When ZnS (phase not stated) is measured, the electron mass is 0.28 m_e (at Γ). When 10H-zinc(II) sulfide [P6_3mc, No. 186] is calculated with DFT (r2SCAN), the electron effective mass is 0.20 m_e.
When TiV4Mo [F-43m, No. 216] is calculated with hybrid DFT (HSE06), the volume is 14.1 Å³/atom.